Computed values

* AgCu<sub>2</sub>TaTe<sub>4</sub> (No. 111), carriers: holes: PBEsol, with the gap widened to HSE06's electronic dielectric constant with a scissor shift to the HSE06 band gap 7.9, static dielectric constant with the band gap corrected to the HSE06 value 8.4
* SiP (P42/m), carriers: holes: PBEsol, with the gap widened to HSE06's electronic dielectric constant with a scissor shift to the HSE06 band gap 7.3, static dielectric constant with the band gap corrected to the HSE06 value 8.2
* BeGeN<sub>2</sub> (No. 115), carriers: electrons: PBEsol, with the gap widened to HSE06's electronic dielectric constant with a scissor shift to the HSE06 band gap 4.8, static dielectric constant with the band gap corrected to the HSE06 value 9.2
* hexagonal diamond elemental silicon (No. 194), carriers: holes: PBEsol, with the gap widened to HSE06's electronic dielectric constant with a scissor shift to the HSE06 band gap 11.9, static dielectric constant with the band gap corrected to the HSE06 value 11.9
* YInN2 (R-3m), carriers: electrons: PBEsol, with the gap widened to HSE06's electronic dielectric constant with a scissor shift to the HSE06 band gap 7.5, static dielectric constant with the band gap corrected to the HSE06 value 38.2
* Rb<sub>2</sub>Sn<sub>2</sub>O<sub>3</sub> (No. 59): PBEsol, with the gap widened to HSE06's electronic dielectric constant with a scissor shift to the HSE06 band gap 4.2, static dielectric constant with the band gap corrected to the HSE06 value 10.2
* ZnBe<sub>3</sub>Se<sub>4</sub> (No. 121), carriers: holes: PBEsol, with the gap widened to HSE06's electronic dielectric constant with a scissor shift to the HSE06 band gap 5.7, static dielectric constant with the band gap corrected to the HSE06 value 7.9
* pyrite-type tin(IV) oxide (No. 205): PBEsol, with the gap widened to HSE06's electronic dielectric constant with a scissor shift to the HSE06 band gap 4.7, static dielectric constant with the band gap corrected to the HSE06 value 24.8
* 2H-carborundum (No. 186), carriers: both: PBEsol, with the gap widened to HSE06's electronic dielectric constant with a scissor shift to the HSE06 band gap 6.4, static dielectric constant with the band gap corrected to the HSE06 value 9.9
* CaSnTe<sub>2</sub> (No. 129), carriers: holes: PBEsol, with the gap widened to HSE06's electronic dielectric constant with a scissor shift to the HSE06 band gap 18.9, static dielectric constant with the band gap corrected to the HSE06 value 229.6
* ZrCoAs (F-43m), carriers: holes: PBEsol, with the gap widened to HSE06's electronic dielectric constant with a scissor shift to the HSE06 band gap 15.6, static dielectric constant with the band gap corrected to the HSE06 value 24.8
* ZrPtSi (F-43m), carriers: holes: PBEsol, with the gap widened to HSE06's electronic dielectric constant with a scissor shift to the HSE06 band gap 14.8, static dielectric constant with the band gap corrected to the HSE06 value 18.9
* 2H-aluminum monophosphide, carriers: holes: PBEsol, with the gap widened to HSE06's electronic dielectric constant with a scissor shift to the HSE06 band gap 7.5, static dielectric constant with the band gap corrected to the HSE06 value 9.8
* CsNdSb<sub>4</sub>O<sub>12</sub> (No. 162), carriers: electrons: PBEsol, with the gap widened to HSE06's (remark: 4f levels left out) electronic dielectric constant with a scissor shift to the HSE06 band gap 3.0, static dielectric constant with the band gap corrected to the HSE06 value 9.6
* AlS2SbZn2 (Cmc21), carriers: electrons: PBEsol, with the gap widened to HSE06's electronic dielectric constant with a scissor shift to the HSE06 band gap 6.8, static dielectric constant with the band gap corrected to the HSE06 value 10.1
* TiOS (No. 198), carriers: holes: PBEsol, with the gap widened to HSE06's electronic dielectric constant with a scissor shift to the HSE06 band gap 9.6, static dielectric constant with the band gap corrected to the HSE06 value 21.0
* InGa<sub>3</sub>N<sub>4</sub> (No. 186): PBEsol, with the gap widened to HSE06's electronic dielectric constant with a scissor shift to the HSE06 band gap 5.7, static dielectric constant with the band gap corrected to the HSE06 value 10.7
* α-magnesium dihydride, carriers: electrons: PBEsol, with the gap widened to HSE06's electronic dielectric constant with a scissor shift to the HSE06 band gap 3.7, static dielectric constant with the band gap corrected to the HSE06 value 10.2
* CdBe<sub>3</sub>Se<sub>4</sub> (No. 31), carriers: holes: PBEsol, with the gap widened to HSE06's electronic dielectric constant with a scissor shift to the HSE06 band gap 5.7, static dielectric constant with the band gap corrected to the HSE06 value 8.2
* bismuth oxyselenide (No. 139): PBEsol, with the gap widened to HSE06's electronic dielectric constant with a scissor shift to the HSE06 band gap 10.9, static dielectric constant with the band gap corrected to the HSE06 value 215.9
* SrZnOTe (P63mc), carriers: holes: PBEsol, with the gap widened to HSE06's electronic dielectric constant with a scissor shift to the HSE06 band gap 5.8, static dielectric constant with the band gap corrected to the HSE06 value 12.5
* RbRhTe<sub>2</sub> (No. 194): PBEsol, with the gap widened to HSE06's electronic dielectric constant with a scissor shift to the HSE06 band gap 12.2, static dielectric constant with the band gap corrected to the HSE06 value 13.8
* AgMgBeAlTe4 (I-4), carriers: holes: PBEsol, with the gap widened to HSE06's electronic dielectric constant with a scissor shift to the HSE06 band gap 6.7, static dielectric constant with the band gap corrected to the HSE06 value 8.8
* titanium(IV) oxide (No. 59), carriers: both: PBEsol, with the gap widened to HSE06's electronic dielectric constant with a scissor shift to the HSE06 band gap 4.7, static dielectric constant with the band gap corrected to the HSE06 value 28.4